Simulation summary

At the r2SCAN+SOC level, RbNaIn2Si2 (P4mm) shows a calculated band gap of 0.00 eV. According to PET-OMAD-S+D3(BJ) (machine-learned potential), KGaGeSe3S (P1) has a bulk modulus of 20 GPa.